Computed values

Task: estimate the DFT-PBEsol result for LaGdPt2Bi2 (space group P-4m2) (remark: doubtful: it includes the strain energy of another functional's geometry).
Answer: alloy formation enthalpy from the F-43m parent compounds GdPtBi and LaPtBi 6.262 meV per atom